compound  space group  method  remark  net spin moment [μB/atom]
yttrium titanium nitride Y2TiN3  P-3m1  r2SCAN  -  0.00
CaScRh2 intermetallic  P4/mmm  r2SCAN  -  0.00
Sr2Pd intermetallic  Pnma  r²SCAN+rVV10  -  0.00
thallium indium gallium selenide TlIn2GaSe4  I222  r²SCAN+rVV10  -  0.00
cobalt vanadium selenide CoV2Se4  C2/m  r2SCAN  the magnetic order is undecided  0.00
strontium gallium oxide Sr3Ga2O6  R-3  HSEsol  -  0.00
CaSiTeO6  P312  HSE06  -  0.00
Mn5Ni8Sn3 intermetallic  Pm-3m  r2SCAN  -  1.44
Ti5Bi4 intermetallic  I4/m  r2SCAN  -  0.61
silver zinc gallium telluride AgZnGaTe3  C2221  r²SCAN+rVV10  -  0.00
LaNi2Si  Cmcm  r2SCAN  -  0.00
samarium neptunium oxide Sm6NpO12  R-3  r2SCAN  4f moments left out; the magnetic order is undecided  0.05